With MS0, we obtain for cubic PdSe2 a DOS within ~0.4 eV of EF of 0.547 states/eV per atom.
Calculations on Ti4Ni2P3 (#38) with HSE06 yield a DOS within ~0.4 eV of EF of 0.368 states/eV per atom.
With HSE06, we obtain for a neutral Pt-on-Nb antisite in Nb6PtAl (Pm-3) (32-atom cell) a DOS within ~0.4 eV of EF of 0.844 states/eV per atom.
With vdW-DF2, we obtain for ordered Ta0.25Nb0.75Co (#6) a DOS within ~0.4 eV of EF of 0.830 states/eV per atom.
Calculations on the point defect Ir(Rh) in HfRhNi4 (#216) (1 out of 4) with vdW-DF2 yield a DOS within ~0.4 eV of EF of 1.575 states/eV per atom.
Calculations on the point defect Y(Sn) in Ti2Sn (#194) (1 out of 12) with SOGGA11 (remark: doubtful: the average over energy may be far from the value at the Fermi level itself, and can even change the other way) yield a DOS within ~0.4 eV of EF of 1.027 states/eV per atom.
Calculations on the point defect In(Ga) in Zr4GaSi (#97) (1 out of 4) with HSE06 yield a DOS within ~0.4 eV of EF of 0.622 states/eV per atom.
With r²SCAN+rVV10, we obtain for the point defect V(Te) (q = 0) (next to 6 Sb) in Ge3Sb2Se3Te3 (#1) (supercell of 33 atoms) (remark: doubtful: the average over energy may be far from the value at the Fermi level itself, and can even change the other way) a DOS within ~0.4 eV of EF of 0.191 states/eV per atom.
Calculations on the point defect Au(Sn) (q = 0) (site 3 of 3) in Ni2Au3CuSn6 (#164) (supercell of 36 atoms) with HSE06 yield a DOS within ~0.4 eV of EF of 0.313 states/eV per atom.
With LDA, we obtain for the point defect Mo(Ti) (13-fold site) in Ti4In2C (#141) (1 out of 16) a DOS within ~0.4 eV of EF of 0.767 states/eV per atom.
With PBEsol, we obtain for Co substituting for Mn in CuMnAs (P4/nmm) (1 in 8) a DOS within ~0.4 eV of EF of 0.457 states/eV per atom, a degree of spin polarisation around EF of 8.61 %, a M_tot per cell of 2.691 μB and a largest single-site spin moment (m_max) of 3.052 μB.
Calculations on the point defect V(Pt) (q = 0) (site 3 of 4) in ordered Zr0.25Ti0.75PtSi (#6) (supercell of 24 atoms) with r²SCAN+SOC yield a DOS within ~0.4 eV of EF of 0.443 states/eV per atom.
With MS-PBEl, we obtain for LaSc3Zn4 (P4/mmm) a DOS within ~0.4 eV of EF of 0.859 states/eV per atom.
With WC, we obtain for L12 VPd3 a DOS within ~0.4 eV of EF of 1.002 states/eV per atom, a degree of spin polarisation around EF of 76.14 % and a largest single-site spin moment (m_max) of 1.293 μB.
Calculations on the point defect I(Se) (site 1 of 4) in ZrSn3Se8 (#2) (1 out of 16) with rVV10 yield a DOS within ~0.4 eV of EF of 0.229 states/eV per atom.
With PBEsol, we obtain for Cd substituting for Al in CuAlSe2 (R3m) (1 in 7) a DOS within ~0.4 eV of EF of 0.157 states/eV per atom.